DFT results

transition-state theory on optB88-vdW//r2SCAN+rVV10 predicts that the reaction C4H10N* → C4H9* + HN* at a full inhibitor layer of butylamine (bound by BuNH2 → C4H10N* + ½ H2; 5.9 per nm²) on Mo (110), bare (1.54 nm² surface unit cell) (remark: r2SCAN+rVV10 missed its lab check on layers' densities and losses; with estimated vibrations) has a Arrhenius activation energy of the forward reaction (250 °C) of 1.27 eV, a log10 of the rate constant of the forward reaction in s⁻¹ (250 °C) of 1.5 and a log10 of the forward rate per site in s⁻¹, ignoring the reverse reaction (250 °C) of 1.5.
transition-state theory on rev-vdW-DF2//r2SCAN+rVV10 predicts that the reaction C2H5O* + H* → EtOH at a full inhibitor layer of ethanol (bound by EtOH + OH* → C2H5O* + H2O; 3.4 per nm²) on amorphous SiO2 with 4.1 OH per nm² (1.45 nm² cell) (remark: r2SCAN+rVV10 missed its lab check on layers' densities and losses; a lower path may exist; one patch of a glass that a learned potential made; the products lie above the transition state; the slab has a lower form) has a Arrhenius activation energy of the forward reaction (250 °C) of 1.45 eV and a log10 of the rate constant of the forward reaction in s⁻¹ (250 °C) of -1.3.
transition-state theory on optB88-vdW//r2SCAN+rVV10 gives the reaction C3H9OSi* + H* → C3H10OSi at a full inhibitor layer of chlorotrimethylsilane (bound by SiMe3Cl + H* → SiC3H9* + HCl; 2.7 per nm²) on amorphous Al2O3 with 7.2 OH per 100 Å² of surface (1.11 nm² surface unit cell) (remark: r2SCAN+rVV10 missed its lab check on layers' densities and losses; one patch of a glass that a learned potential made; the slab has a lower form) a Arrhenius activation energy of the forward reaction (250 °C) of 0.29 eV, a log10 of the rate constant of the forward reaction in s⁻¹ (250 °C) of 10.0, a log10 of the reverse rate constant in s⁻¹ (250 °C) of 12.1, a Arrhenius activation energy of desorption of the gaseous product (250 °C) of 1.03 eV and a log10 of the rate constant of desorption of the gaseous product in s⁻¹ (250 °C) of 8.8.
transition-state theory on rev-vdW-DF2//r2SCAN+rVV10 predicts that the reaction C6H15OSi* + H* → C6H16OSi at a full inhibitor layer of butyl(dimethylamino)dimethylsilane (bound by SiMe2(nBu)(NMe2) + H* → SiC6H15* + C2H7N; 2.5 per nm²) on amorphous HfO2 with 6.7 OH per 100 Å² of surface (1.19 nm² surface unit cell) (remark: r2SCAN+rVV10 missed its lab check on layers' densities and losses; crowded by its periodic images; one patch of a glass that a learned potential made) has a Arrhenius activation energy of the forward reaction (250 °C) of 0.31 eV, a log10 of the rate constant of the forward reaction in s⁻¹ (250 °C) of 10.3 and a log10 of the reverse rate constant in s⁻¹ (250 °C) of 11.9.